Simulation summary

LAK on r2SCAN geometries gives an O atom (bonded to 3 In; 3.01 Å from the defect) at an O vacancy with one H 2.3 Å away (charge -1; as H on metal; the missing O was bonded to 2 In and 2 Zn; the metals nearest to the vacant site are Zn at 1.6 Å, In at 1.8 Å, Zn at 1.9 Å, In at 2.3 Å and Ga at 3.4 Å) in InGaZnO<sub>4</sub> quenched into the amorphous state at 270 K ps⁻¹ (remark: such values missed their lab check; a learned potential made the glass; it may ionize in a larger cell; metals trap two of the electrons, and in HSE06 such forms are almost never as stable as charge +1) a C_Q(¹⁷O) of 5.87 MHz.
r2SCAN+rVV10 on rev-vdW-DF2 geometries predicts that an ordered monolayer of the thiol C6HF5S (R-SH → RS* + ½ H2, R = pentafluorophenyl) on pristine (110) facet of Ta (2-molecule cell, 3.72 molecules/nm²) (remark: not checked against measurements) has a Φ<sub>bare</sub> of 5.01 eV.
HSEsol gives a Cl substitutional on O paired with a Zn substitutional on Cu (Cl<sub>O</sub>–Zn<sub>Cu</sub>) in cubic Cu<sub>2</sub>O (Pn-3m, no. 224) (minimum-energy configuration at every charge state) (remark: not checked against measurements) a V<sub>rel</sub> (q = +1, E<sub>F</sub> = VBM) of 18.9 Å^3 and a charge-state +1 relaxation volume, Fermi level pinned to the conduction band edge of 22.6 Å^3.
TASK predicts that substitutional As at the Si site near the interface between SiO<sub>2</sub> and the polar faces of 4H-SiC (2.5 Å into the amorphous SiO2 from interface 2, the C face, (000-1), of 4H-SiC against SiO2, at a site bonded to 1 C + 3 O) (remark: one site in one model; shallow levels aren't counted; its depth differs with its charge) has a q(E<sub>F</sub> = E<sub>VBM</sub>), 4H-SiC of 1 e and a thermodynamically stable charge state with the Fermi level at the 4H-SiC CBM of -1 e.
HSE06 gives a Rh substitutional on Ga (Rh<sub>Ga</sub>) in zinc-blende GaAs (F-43m, no. 216) (total magnetization (μB): 0 for q = +2, 1 for q = +1) (remark: one charge would lose its carrier to a band; such values missed their lab check) a structural relaxation energy of the q = +2 state from the atomic positions of the q = +1 state of 0.15 eV, a S (q = +2, from the q = +1 geometry) of 11, an effective harmonic phonon energy of the q = +2 potential energy curve in the +2/+1 configuration coordinate diagram of 12 meV, a structural relaxation energy of the q = +1 state from the atomic positions of the q = +2 state of 0.16 eV, a S (q = +1, from the q = +2 geometry) of 12 and an effective harmonic phonon energy of the q = +1 potential energy curve in the +2/+1 configuration coordinate diagram of 13 meV.
HSE06 predicts that polar orthorhombic (Pca21) HfO2 with Ba on 6.25% of the cation sites and Ta on 12.5% of the cation sites (stress-free, one quasi-random Hf26Ta4Ba2O64 cell) (remark: not checked against measurements) has a B<sub>H</sub> of 157 GPa and a polycrystalline shear modulus in the Hill approximation of 95 GPa.
HSE06 on r2SCAN geometries gives an O atom (bonded to 1 In and 3 Ga at 1.93 to 2.25 Å) in non-crystalline In-Ga oxide of metal composition In:Ga = 1:1 (melt-quench model no. 6, without defects) (remark: such values missed their lab check; a learned potential made the glass) a C_Q(¹⁷O) of -3.15 MHz.
binary-encounter-Bethe (BEB) theory on G0W0 levels//ωB97X-D3(BJ) predicts that gaseous Ta(NtBu)Br3 (name: tribromo(tert-butylimido)tantalum) (remark: not checked against measurements) has a σ<sub>ion</sub> (total, electron impact, 70 eV) of 30.8 Å², a σ<sub>ion</sub> (total, electron impact, 100 eV) of 29.4 Å², a σ<sub>ion</sub> (total, electron impact, 200 eV) of 22.6 Å², a σ<sub>ion</sub> (total, electron impact, 500 eV) of 13.0 Å² and a σ<sub>ion</sub> (total, electron impact, 1000 eV) of 7.78 Å².
LAK on r2SCAN geometries gives InAlP<sub>2</sub> in space group P-4m2 doped to 6.8×10²⁰ cm⁻³ with Te on the P sublattice (3.12% of sites) (periodically doped ordered alloy, neutral impurities, r2SCAN cell parameters from before doping, excluding SOC) (remark: the same calculation in HSE06 missed its lab check) a computed doping-induced band gap change between the host-like band edges of -0.029 eV.
r2SCAN+rVV10 predicts that a neutral Ca atom on In's site in clean InN(0001) 2x2, In adatom model (A = 1.30 nm² per surface cell) (remark: includes a rearrangement of the surface; its electronic state is in doubt; the polar slab has an unscreened field; the reference's carrier lies at the surface, so it depends on that one's depth) has a QTAIM charge of the Ca atom in the fifth atomic layer of 1.48 e.
B3LYP-D4/C-PCM predicts that the second transition state in the aqueous oxidation of the In-As bond of In(OH)2(H2O)-AsH2 (a cluster model of InAs) by H2O2 with H3O⁺ (3 further explicit waters, etchant at 1 mol/L, its parts already together, multistep oxidation; at this point: In-O forms) has an In–As distance to the leaving group of 2.675 Å, a magnitude of the imaginary wavenumber of 91 cm⁻¹, an indium–oxygen separation along the forming bond of 2.796 Å and an angle θ between the incipient bond and the bond to the leaving group (LG) of 75 deg.
ωB97M-V/C-PCM//B3LYP-D4 with no outer waters and a literature proton hydration energy gives the aqueous half-reaction [Cu(NO3)3(H2O)2]⁻ + e⁻ ⇌ [Cu(NO3)3]²⁻ + 2 H2O (ligand, in any protonation state: nitrate) (remark: the same calculation in ωB97M-V/SMD missed its lab check) a standard half-cell reduction potential versus SHE of 0.46 V.
PBEsol on HSE06 geometries gives Al on Zr's site next to N on O's site in HfZrO4 (Pc) (polar orthorhombic phase, Hf and Zr in alternate (001) planes, charge -1, spin 1/2, on the O site with 1 Hf and 2 Zr at a mean 2.11 Å, about C1 symmetry) a total spin population on the Al atoms of 0.00 electrons, a total spin population on the Hf atoms of 0.00 electrons, a total spin population on the N atoms of 0.80 electrons, a total spin population on the O atoms of 0.20 electrons and a total spin population on the Zr atoms of 0.00 electrons.
r2SCAN+rVV10 gives the etch step (*Ge)2(*GeH)Ge(SH) + HCl(g) → (*Ge)(*GeH)GeCl(SH) + *GeH (HCl breaking the Ge-Ge back bond) on Ge(100)-(2×1):H,SH in which every dimer carries one SH and one H and every SH sits on the same side of the row (one Ge atom whose starting neighbours are S at 2.26, Ge at 2.45, Ge at 2.46 and Ge at 2.50 Å, A = 1.28 nm²) (remark: this method missed its lab check on barriers; a lower path may exist) a reaction barrier with respect to the adsorbed reactant of 1.33 eV, an apparent activation barrier relative to the separated reactants of 1.01 eV, an E<sub>a</sub>,rev of 0.63 eV and a max_(i<j) (E<sub>j</sub> − E<sub>i</sub>) along the reaction path of 1.33 eV.
PBEsol ΔSCF on r2SCAN+rVV10 geometries gives an O atom (bonded to C) of intact adsorbed CO on bare β-Si3N4(10-10) (coverage 0.76 per nm²) (remark: its lab check passed, but had no case like this; a bond of the surface opens; less sure, as electrons probably drifted into a level that the hole pulls down) an O 1s core-level binding energy (CLBE, from the surface's pre-adsorption vacuum level, aligned to one measured peak) of 537.09 eV.
r²SCAN predicts that rhombohedral GeTe (R3m, no. 160) (polar rhombohedral structure, shear on the (0001) plane along [-12-10], other stress components relaxed) has a stiffness of the softest long-wavelength acoustic mode at a shear strain of 5.2% of 4.6 GPa.
HSE06 on r2SCAN+rVV10 geometries gives Hf<sub>0.5</sub>Zr<sub>0.5</sub>O<sub>2</sub> in the tetragonal P42/nmc phase with 3.12% anion-site N substitution and compensating vacancies on 1.56% of the O sites (in-plane lattice fixed to the polar phase's (111) plane at -2% biaxial strain, most stable orientation of this phase, one Hf<sub>16</sub>Zr<sub>16</sub>O<sub>61</sub>N<sub>2</sub> special quasirandom structure) (remark: not checked against measurements) a computed E<sub>g</sub> (counting any defect levels) of 5.21 eV.
PBEsol ΔSCF on r2SCAN+rVV10 geometries gives a surface Ga atom (bonded to 3 O, and to Cl of the adsorbate; level with the adsorbate-free surface's top heavy atom) beside reacted BCl3 (split into BCl2 (on Ga and O) and Cl (on Ga)) on bare β-Ga<sub>2</sub>O<sub>3</sub> (010) surface (adsorbate coverage of 0.73 per nm²) (remark: its lab check passed, but had no case like this; the surface is metastable, as it has a lower form; its calibration, in a metal, may not carry over; other products may be lower) a Ga 2p3/2 core-level binding energy (CLBE, from the surface's pre-adsorption vacuum level, aligned to one measured peak) of 1123.95 eV.
LAK on r2SCAN geometries gives an O atom (of a hydroxyl; neighbours Ga at 2.00 Å (which has 5 O), Ga at 2.14 Å (6 O), In at 2.32 Å (5 O); H at 0.987 Å; 0.99 Å from the defect) at interstitial H (charge -1; as a hydroxyl; nearest metals Ga at 2.5 Å, Ga at 2.5 Å, Ga at 2.5 Å, Ga at 2.6 Å and In at 2.8 Å) in amorphous In-Ga oxide (In:Ga = 1:2) (remark: such values missed their lab check; a learned potential made the glass; metals trap two of the electrons, and in HSE06 such forms are almost never as stable as charge +1; includes a lasting rearrangement of the glass) a C_Q(¹⁷O) of -4.33 MHz and a quadrupolar asymmetry parameter η<sub>Q</sub> of 0.47.
r²SCAN gives self-trapped holes (a peroxide at charge +2) in amorphous Ga-Zn oxide (Ga:Zn = 1:1) (mean over sites at the top of the valence band, Fermi level at the conduction band minimum, against the perfect film) (remark: a learned potential made the glass; not checked against measurements, and a related check on crystals missed) an E^f (q = +2) of 3.91 eV.
DD-PBE0 on HSE06 geometries gives a Ga substitutional on Al paired with a Li substitutional on Al (Ga<sub>Al</sub>–Li<sub>Al</sub>) in 2H-AlN (charge state -1, total spin 1/2, point group approx. Cs) a total spin population on the Al atoms of 0.00 electrons, a total spin population on the Ga atoms of -0.01 electrons, a total spin population on the Li atoms of 0.02 electrons and a total spin population on the N atoms of 0.99 electrons.
TASK gives a near-interface Si vacancy, HfO<sub>2</sub>/SiO<sub>2</sub> on (001) Si (4-fold Si-coordinated site in Si, 7.2 Å away from interface 1, where the upper Si(001) face meets SiO<sub>2</sub>) (remark: one site in one model; shallow levels aren't counted; a nearby site is lower; a lower state of another sort isn't counted; the defect moves or rebonds away from this site) a preferred charge state for a Fermi level at the Si valence-band edge of 1 e and a q(E<sub>F</sub> = E<sub>C</sub>), Si of -2 e.
r²SCAN predicts that H_i close to the Ge(001)–GeO<sub>2</sub> boundary (d = 5.0 Å from interface 1 into a-GeO<sub>2</sub>, bonding: 1 O (q = +1), 1 O (q = -1)) (remark: one site in one model; a metastable level in HSE06; includes a wider rearrangement of the stack; the H stays a proton, with its electrons on the stack's own atoms; not converged with the cell's size; the same calculation in HSE06 missed its lab check) has an ε(0/-1) − E<sub>VBM</sub>, Ge of 0.21 eV.
HSE06 ΔSCF on r2SCAN+rVV10 geometries predicts that a surface Hf atom (bonded to 5 O, and to O of the adsorbate; 0.8 Å below the adsorbate-free surface's top heavy atom) beside intact adsorbed N2O on bare monoclinic-phase HfO<sub>2</sub> (001) substrate (adsorbate coverage of 0.95 per nm²) (remark: its lab check passed, but had no case like this; the surface is metastable, as it has a lower form; its calibration, in a metal, may not carry over; less sure for a transition metal in a compound) has a Hf 4f7/2 core-level binding energy (CLBE, from the surface's pre-adsorption vacuum level, aligned to one measured peak) of 22.19 eV.